Simulation summary

MoSe<sub>6</sub>Te<sub>2</sub>W<sub>3</sub> (Pm, No. 6), (001)-plane biaxial strain: -1.6% by SevenNet-l3i5+D3(BJ) (machine-learned potential) -> atomic volume 20.8 Å3/atom